Calculated properties

MS-PBEl predicts that Ge substituting for As (site 1 of 4) in Ga8As5Sb3 [Pmm2] (1 in 10) (remark: doubtful: it includes the strain energy of another functional's geometry) has a substitution energy of 0.93 eV.
DFT (PBEsol) gives a neutral gold vacancy in Au$_3$RbSi [No. 146] (35-atom host supercell, chemical potentials taken from the elemental phases) a defect formation energy of 0.13 eV.